## gaseous Ge(vinyl)2, name: divinylgermanium
CCSD(T)//ωB97X-D3(BJ) results
remark: not checked against measurements
vertical ionisation energy (VIE): 8.45 eV
adiabatic ionisation energy: 7.95 eV
VEA: 0.81 eV
adiabatic EA: 0.98 eV
vertical detachment energy (VDE) of the anion: 0.96 eV

## pristine W(110), reaction MoOCl4 → MoOCl3* + Cl* at a full inhibitor layer of acetic acid (bound by AcOH → C2H3O2* + ½ H2; 7.4 per nm²), less one molecule per cell,, 1.48 nm² cell, gas at 10 Pa
transition-state theory on optB88-vdW//r²SCAN+rVV10 results
remark: not checked against measurements; each molecule is taken to wait as the bound ion; the adsorbed precursor is ionized, so this holds only at about one per cell; the inhibitors move aside, over an unknown barrier; the top may be a constrained point on the way into the layer; with estimated vibrations
Arrhenius Ea of the reaction from the adsorbed state at 400 °C: 1.61 eV
log10[k(400 °C)/s⁻¹] for the adsorbed precursor state reacting: -0.2
log10 of the site-normalised forward rate (s⁻¹) at 400 °C, reverse step neglected: -0.2

## bare AlN (10-10) substrate, surface Al atom (bonded to 3 N, and to N of the adsorbate; 0.1 Å below the adsorbate-free surface's top heavy atom) beside reacted SiMe3(NMe2) (split into C4H12NSi (on Al and N) and CH3 (on Al)), coverage 1.08 per nm²
HSE06 ΔSCF on r²SCAN+rVV10 geometries results
remark: its lab check passed, but had no case like this; its calibration, in a metal, may not carry over; other products may be lower
Al 2p3/2 binding energy (referenced to the vacuum level of the adsorbate-free surface, calibrated to one measured line): 77.53 eV

## amorphous oxide of Ga and Zn in the atomic ratio 5:1, O atom (bonded to 2 Ga and 1 Zn; 2.77 Å from the defect) at an O vacancy holding one H (charge +1; as H on metal; the missing O was bonded to 2 Ga and 2 Zn; nearest metals Ga at 1.9 Å, Zn at 2.0 Å, Zn at 2.3 Å, Ga at 2.4 Å and Ga at 3.2 Å)
r²SCAN results
remark: such values missed their lab check; a learned potential made the glass
C_Q(¹⁷O): 5.76 MHz
asymmetry parameter of the nuclear quadrupole interaction: 0.51

## gas-phase reaction TiCl → Ti + Cl
PBE0-D3(BJ) results
Ti-Cl internuclear distance to the outgoing ligand in the undissociated reactant: 2.249 Å
overall Wiberg-Mayer bond order between the leaving ligand and the rest of the complex: 0.84
relaxed force constant of the breaking bond: 199 N/m
q_Bader(leaving ligand) in the reactant: -0.72 e
De to unrelaxed fragments: 462 kJ/mol

## a 5-atom Cu cluster on monolayer 1T-HfS2, lowest heaped or upright form
r²SCAN+rVV10 results
shortest Cu-Cu distance in the cluster: 2.33 Å
closest contact with a surface S atom: 2.20 Å
Bader charge transfer from the cluster to the support (positive when the cluster loses electrons): 1.53 e
net Hirshfeld spin moment of the cluster: 0.0 μ_B
metal–support adhesion energy of the whole cluster, with the free cluster held in its adsorbed shape (positive if bound): 6.75 eV

## polar dissociation of an isolated IrO2H2 molecule to Ir(O)H2⁺ and O⁻ by electron impact
B2GP-PLYP-D3(BJ)//ωB97X-D3(BJ) results
remark: not checked against measurements
minimum energy thermochemically required for the reaction at 0 K: 12.79 eV

## c-Si, complex of a substitutional S dopant and a substitutional N dopant, charge +1, C3v symmetry, local vibrational mode: the only one, 2-fold degenerate
HSE06 at r²SCAN's lattice results
harmonic frequency calculated in the 64-atom host supercell with one k-point: 698 1/cm

## interstitial oxygen in amorphous indium gallium oxide (In:Ga = 1:5), at a site where it rests at charge 0 as a peroxide ion, with O bonded to Ga at 1.94 Å, Ga at 1.95 Å, and O bonded to Ga at 1.94 Å
HSE06 (relaxed in HSE06) results
remark: a learned potential made the glass; not checked against measurements, and a related check on crystals missed; one site in one model
trap depth Ec − Et (0/−): 0.79 eV
trap level Et − Ev (0/−): 2.05 eV

## Ru(PF3)3 adsorbate on RuAl(100), Al-terminated
optB88-vdW//rev-vdW-DF2 results
remark: the same calculation in rev-vdW-DF2 missed its lab check; some starts fell apart, so it may be short-lived
E_f (vs. Ru(s), HF(g), PH3(g), H2(g)): -9.02 eV

## amorphous indium gallium zinc oxide with an atomic ratio of In:Ga:Zn = 5:1:3, In atom (bonded to 5 O; 3.78 Å from the defect) at interstitial H (charge -1; as H on metal; nearest metals In at 1.9 Å, In at 2.1 Å, Ga at 2.2 Å, Zn at 3.0 Å and Zn at 3.1 Å)
r²SCAN results
remark: such values missed their lab check, which had only other elements; a learned potential made the glass; usually not the lowest form at this charge
quadrupole coupling constant C_Q of ¹¹⁵In: 230 MHz
asymmetry parameter of the nuclear quadrupole interaction: 0.55

## an isolated pair of neutral Na and W atoms, lowest electronic state found, relative to the separate atoms
scalar-relativistic MP2 results
remark: not checked against measurements; lacks spin-orbit coupling, which matters here; less sure, as one determinant describes the pair poorly
pair interaction energy at an interatomic distance of 1.6 Å: 9.176 eV
pair interaction energy at an interatomic distance of 1.8 Å: 4.355 eV
pair interaction energy at an interatomic distance of 2 Å: 1.867 eV
pair interaction energy at an interatomic distance of 2.2 Å: 0.519 eV
pair interaction energy at an interatomic distance of 2.4 Å: -0.194 eV
pair interaction energy at an interatomic distance of 2.6 Å: -0.536 eV

## H2PO4⁻-induced Si–O bond scission in Si(OSiH3)2(CH3)–OSiH3 (low-k OSG cluster model) in aqueous solution, 3 further explicit waters, etchant at 1 mol/L, associative path
LC-ωPBE-D3(BJ)/SMD//B3LYP-D4 results
remark: this method missed its lab check
G(reactant complex) − G(separated reactants) at 25 °C: 23.6 kJ/mol
relative Gibbs energy of TS1 (Si-O formation, 25 °C, separated reactants taken as zero): 62.3 kJ/mol
free energy of the adduct intermediate relative to the isolated reactants at 25 °C: 55.3 kJ/mol
Gibbs energy of the Si–O cleavage/H-transfer transition state TS2 at 25 °C relative to the reactants at infinite separation: 74.3 kJ/mol
ΔGPC relative to isolated reactants (T = 25 °C): 16.5 kJ/mol

## Mo(110)-(2×1)-O (θ = 1/2, 3-fold hollow sites), surface Mo atom (bonded to O and 10 Mo, and to O of the adsorbate; 1.1 Å below the adsorbate-free surface's top heavy atom) beside reacted CF3COOH (split into C2F3O2 (on Mo) and H (on Mo)), coverage 0.89 per nm²
r²SCAN+rVV10 results
remark: other products may be lower
bond length d(Mo-O): 2.06 Å
shortest Mo-Mo bond distance: 2.64 Å
longest Mo-Mo bond distance: 3.16 Å
Mo–O bond length to the adsorbate: 2.14 Å

## bare, unpassivated (001) surface of the C54 polymorph of TiSi2, N atom (bonded to 2 C and Si, and to Ti of the surface; one of 2 alike) of intact adsorbed SiH2(NEt2)2, coverage 0.64 per nm²
PBEsol ΔSCF on r²SCAN+rVV10 geometries results
remark: its lab check passed, but had no case like this; the thin slab distorts; the surface is metastable, as it has a lower form; partly dissociated, with a bond stretched by over 18%
N 1s core-level binding energy (CLBE, Fermi-level reference, aligned to one measured peak): 398.41 eV

## Ca2Ir2Si (C2/c), r2SCAN structure, axes b < c < a
r²SCAN with spin–orbit coupling + Boltzmann transport with a constant relaxation time results
remark: the same calculation in r2SCAN missed its lab check on Hall coefficients for a constant mean free path; so anisotropic that a polycrystal's value can lie far from the mean
295 K ordinary Hall coeff. (low field, avg. over directions, − for electrons, + for holes): 1.79 ×10⁻¹⁰ m³/C